Relaxed structures from a DFT study of the aqueous cleavage of the Ge-O bond of Ge(OH)3-OH by water; 3 further explicit waters

They can include metastable forms and fragments. Learned potentials proposed many of the starting structures.

The reactants' complex (1 Ge, 12 H and 8 O atoms, singlet), relaxed in B3LYP-D4 in a continuum of water:
21
pbc="F F F"
O -1.675 0.494 1.65
Ge -1.036 1.799 0.637
O -1.262 1.5 -1.099
O 0.656 2.189 1.019
O -2.057 3.173 1.099
O 0.758 -0.151 -1.948
O 1.978 -0.159 0.498
O -0.747 -2.366 -1.303
O -0.119 -1.725 1.257
H -1.145 -0.339 1.556
H -0.537 0.936 -1.471
H 1.239 1.403 0.87
H -1.876 3.968 0.571
H 1.375 -0.135 -1.177
H 1.29 0.045 -2.733
H 1.357 -0.818 0.896
H 2.872 -0.418 0.768
H -0.368 -3.189 -1.649
H -0.193 -1.645 -1.685
H -0.134 -2.471 1.875
H -0.377 -2.089 0.369

The products' complex (1 Ge, 12 H and 8 O atoms, singlet), relaxed in B3LYP-D4 in a continuum of water:
21
pbc="F F F"
O 1.952 -1.196 0.492
Ge 1.704 0.2 -0.569
O 1.492 1.722 0.322
O 3.231 0.264 -1.467
O -0.961 1.293 1.523
O -0.543 -1.41 1.676
O -1.693 1.614 -1.116
O 0.325 -0.083 -1.662
O -1.339 -2.141 -0.813
H 1.14 -1.363 1.029
H 0.643 1.701 0.829
H -1.33 1.699 2.322
H -0.814 -1.99 2.403
H -0.893 0.323 1.705
H -0.709 -1.496 -1.212
H -1.553 1.598 -0.14
H -1.527 2.532 -1.379
H -0.392 0.6 -1.535
H 3.226 0.935 -2.168
H -0.942 -1.788 0.85
H -1.018 -3.013 -1.09

An intermediate (1 Ge, 12 H and 8 O atoms, singlet), relaxed in B3LYP-D4 in a continuum of water:
21
pbc="F F F"
O 0.608 2.803 1.568
Ge 0.348 1.59 0.207
O -1.171 2.275 -0.48
O 0.207 0.2 1.359
O 1.921 1.927 -0.599
O -2.219 -1.211 -1.024
O 0.051 0.176 -1.28
O -0.511 -2.347 0.818
O 1.499 -2.064 -1.059
H 0.926 3.654 1.231
H -1.444 3.038 0.053
H 0.341 0.508 2.27
H 1.998 1.47 -1.451
H -1.809 -1.749 -0.307
H -2.945 -0.73 -0.598
H -0.857 -0.241 -1.24
H 0.683 -0.598 -1.23
H -0.265 -1.446 1.15
H -0.644 -2.902 1.601
H 0.911 -2.391 -0.341
H 2.37 -1.962 -0.646

An intermediate (1 Ge, 12 H and 8 O atoms, singlet), relaxed in B3LYP-D4 in a continuum of water:
21
pbc="F F F"
O 0.965 -0.098 1.378
Ge 1.181 -0.859 -0.3
O 2.158 -2.385 -0.424
O 2.719 0.152 -0.651
O 0.302 -0.028 -1.68
O -0.377 -1.897 -0.026
O -2.593 -0.568 0.547
O -0.471 2.466 -0.903
O -1.131 1.362 1.326
H 1.742 0.448 1.582
H 3.087 -2.162 -0.593
H 2.495 1.081 -0.815
H -0.556 -0.458 -1.826
H -3.09 -1.023 1.244
H -0.21 -2.624 0.592
H -1.8 -1.152 0.342
H -1.828 0.642 1.064
H -1.197 2.786 -1.461
H -0.173 1.611 -1.312
H -0.953 1.897 0.47
H -0.268 0.808 1.446

An intermediate (1 Ge, 12 H and 8 O atoms, singlet), relaxed in B3LYP-D4 in a continuum of water:
21
pbc="F F F"
O 1.788 -2.242 -1.308
Ge 0.495 -1.343 -0.456
O -0.411 -2.782 0.192
O 0.888 -0.604 1.139
O 1.491 0.438 -1.259
O 0.408 2.702 -0.464
O -0.906 -0.699 -1.389
O -1.976 1.501 0.012
O -1.286 0.446 2.495
H 2.483 -1.656 -1.648
H 0.153 -3.348 0.74
H 1.529 0.122 1.074
H 1.486 0.469 -2.23
H 1.1 1.318 -0.954
H 0.794 3.021 0.367
H -1.626 -1.353 -1.377
H -1.696 0.739 -0.542
H -0.501 2.375 -0.226
H -1.862 1.167 0.932
H -1.844 -0.278 2.816
H -0.506 0.005 2.084
